GGA-PBEsol gives a (010)-oriented surface of Ba$_3$Ag$_2$Sn$_2$ (space group C2/m) (9.9 Å thick) a specific surface energy of 0.6 J/m2.

SevenNet-0 (machine-learned potential) predicts that a (010)-oriented surface of SrZnO$_2$ (space group Pnma) (6.6 Å thick) has a specific surface energy of 0.8 J/m2.

r²SCAN gives a (110)-oriented surface of Li-aegirine (LiFeSi$_2$O$_6$) (space group C2/c) (12.6 Å thick) (remark: not the ground state) a specific surface energy of 0.7 J/m2.

r²SCAN+rVV10 gives a (100)-oriented surface of CoVO$_4$ (space group C2/m) (16.6 Å thick) a specific surface energy of 1.3 J/m2.

WC gives a (100)-oriented surface of CuIn$_5$ (space group I4/mcm) (7.0 Å thick) (remark: doubtful: it includes the strain energy of another functional's geometry) a specific surface energy of 0.6 J/m2.

SevenNet-l3i5 (machine-learned potential) predicts that the (100) surface of LaPtGe3 (space group I4mm) (4.5 Å film) has a specific surface energy of 0.6 J/m2.

r²SCAN predicts that a (111)-oriented surface of USn$_3$ (space group Pm$\bar{3}$m) (7.9 Å thick) (remark: not the ground state; doubtful: it includes the strain energy of another functional's geometry) has a specific surface energy of 0.4 J/m2.

r²SCAN gives the (100) surface of V5Ga3 (space group I-4m2) (5.5 Å film) a specific surface energy of 2.4 J/m2.

sX-LDA gives a (11$\bar{2}$0)-oriented surface of CsHSe (space group R3m) (14.0 Å thick) (remark: doubtful: it includes the strain energy of another functional's geometry) a specific surface energy of 0.2 J/m2.

HSE predicts that a (10$\bar{1}$0)-oriented surface of Ca$_4$RhAu$_3$ (space group R$\bar{3}$m) (5.7 Å thick) (remark: doubtful: it includes the strain energy of another functional's geometry) has a specific surface energy of 0.7 J/m2.

HSE gives a (001)-oriented surface of MgZr$_3$ (space group Pmmn) (11.0 Å thick) (remark: doubtful: it includes the strain energy of another functional's geometry) a specific surface energy of 1.4 J/m2.

LDA gives the (010) surface of Ga2O3 (space group Pbcn) (10.0 Å film) (remark: doubtful: it includes the strain energy of another functional's geometry) a specific surface energy of 1.9 J/m2.

GGA-PBEsol gives a (11$\bar{2}$0)-oriented surface of KLaS$_2$ (space group R$\bar{3}$m) (10.6 Å thick) a specific surface energy of 0.7 J/m2.

PET-OMAD-S (machine-learned potential) predicts that the (100) surface of TaRu2Ge (space group I4/mmm) (8.3 Å film) has a specific surface energy of 2.2 J/m2.

GAM predicts that the (110) surface of RhAu2Zn3 (space group P4/mmm) (8.6 Å film) (remark: doubtful: it includes the strain energy of another functional's geometry) has a specific surface energy of 1.1 J/m2.

LDA predicts that a (100)-oriented surface of CoAgAl$_2$ (space group I$\bar{4}$m2) (7.3 Å thick) (remark: doubtful: it includes the strain energy of another functional's geometry) has a specific surface energy of 1.7 J/m2.

rev-vdW-DF2 predicts that a (11$\bar{2}$0)-oriented surface of SrTiO$_3$ (space group R$\bar{3}$) (5.4 Å thick) (remark: doubtful: it includes the strain energy of another functional's geometry) has a specific surface energy of 0.7 J/m2.

MS1 gives a (100)-oriented surface of TeO$_2$ (space group Ima2) (10.4 Å thick) (remark: doubtful: the cells may differ in a second way, such as a distortion that only some of them made, so their differences needn't come from the stated change) a specific surface energy of 0.4 J/m2.

rMS-RPBEl gives the (110) surface of VWGeSi3 (space group P4mm) (11.3 Å film) (remark: doubtful: it includes the strain energy of another functional's geometry) a specific surface energy of 2.2 J/m2.

GGA-PBEsol predicts that a (110)-oriented surface of Mg$_3$BN$_3$ (space group P4/mmm) (4.4 Å thick) has a specific surface energy of 0.8 J/m2.

GGA-PBEsol gives a (10$\bar{1}$1)-oriented surface of RuPt (space group R$\bar{3}$m) (4.7 Å thick) a specific surface energy of 2.5 J/m2.

PET-OMat-S (machine-learned potential) gives a (001)-oriented surface of NbRuP (space group Pnma) (7.1 Å thick) a specific surface energy of 2.4 J/m2.

r²SCAN gives a (110)-oriented surface of Ni$_2$AgSi (space group P4/mmm) (7.7 Å thick) a specific surface energy of 1.4 J/m2.

GAM gives a (11$\bar{2}$0)-oriented surface of Ti$_4$ZnGeC$_2$ (space group P$\bar{6}$m2) (7.6 Å thick) (remark: doubtful: it includes the strain energy of another functional's geometry) a specific surface energy of 2.3 J/m2.

PET-MAD-S 1.6 (machine-learned potential) predicts that a (0001)-oriented surface of Ru (space group R$\bar{3}$m) (4.3 Å thick) has a specific surface energy of 2.5 J/m2.

PET-OMAD-S+D3(BJ) (machine-learned potential) predicts that the (010) surface of BeZn2S3 (space group Imm2) (16.5 Å film) has a specific surface energy of 0.9 J/m2.

BEEF-vdW predicts that the (010) surface of Ca3Mg2Ga4 (space group C2/m) (9.0 Å film) (remark: doubtful: it includes the strain energy of another functional's geometry) has a specific surface energy of 0.8 J/m2.

GGA-PBEsol gives a (010)-oriented surface of LaScC (space group Pmmn) (9.2 Å thick) a specific surface energy of 0.9 J/m2.

PET-MAD-S 1.6 (machine-learned potential) gives a (100)-oriented surface of Mg$_2$C$_3$ (space group C2/m) (9.3 Å thick) a specific surface energy of 1.7 J/m2.

GGA-PBEsol gives the (001) surface of YRu4Sn6 (space group I-42m) (4.9 Å film) a specific surface energy of 1.6 J/m2.

HSE predicts that a (100)-oriented surface of Sc$_3$SiSe (space group P2$_1$/m) (14.9 Å thick) (remark: doubtful: it includes the strain energy of another functional's geometry) has a specific surface energy of 0.8 J/m2.

GGA-PBEsol gives a (010)-oriented surface of In$_3$AlN$_2$As$_2$ (space group Cm) (7.3 Å thick) a specific surface energy of 0.4 J/m2.